With PBEsol on HSE06 geometries, we obtain for the titanium–fluorine complex (Ti_Hf–F_O) in ordered Hf0.5Zr0.5O2 (Pc) (polar orthorhombic phase, Hf and Zr in alternate (001) planes, charge -1, spin 1, on the O site with 2 Hf and 1 Zr at a mean 2.11 Å, about C1 symmetry, nucleus: F with 1 Ti at 2.19 Å, 1 Hf at 2.23 Å, 1 Zr at 2.24 Å and 1 O at 2.47 Å, part of the defect, 2.19 Å from the atom with the most spin) a Voronoi spin population of the atom of 0.032 electrons.